{"formula": "Zn2SnSiSbP3", "sg": "P1", "xc": "rev-vdW-DF2", "theoretical minimum direct band gap [eV]": 0.775}
{"formula": "PbHgSTe", "sg": "Cm", "xc": "GGA-PBEsol", "remark": "doubtful: the gap is so narrow that the bands may be inverted", "harmonic average of the effective mass of holes over crystal directions [m_e]": 0.553}
{"formula": "CaRh2Ge2", "sg": "I4/mmm", "xc": "HSE", "formation energy from the elements [eV/atom]": -0.96}
{"formula": "CdAlGaSe3Te", "sg": "P1", "case": "-1.5% biaxial strain in the (100) plane", "xc": "r²SCAN", "static k value": 9.5}
{"formula": "Pb5SSe2Te2", "sg": "R3m", "xc": "GGA-PBEsol", "wavenumber of the lowest-lying optical phonon at the Brillouin zone centre (negative if imaginary) [cm⁻¹]": 28.33}
{"formula": "CaMg2P2", "sg": "P-3m1", "case": "-3.6% uniaxial strain along [0001], other dimensions held", "xc": "GGA-PBEsol", "E_strained − E_unstrained [meV per atom]": 8.932, "uniaxial stress (tension positive) [GPa]": -3.765}
{"formula": "KAg3ZrSe4", "sg": "P-43m", "xc": "r²SCAN", "V/N [Å³ per atom]": 30.3}
{"formula": "ordered Ba0.5Sr0.5Te", "sg": "R-3m", "case": "+3% uniaxial strain along [11-20], other dimensions held", "xc": "SG4", "remark": "without LO-TO splitting", "top zone-centre optical mode [cm⁻¹]": 129}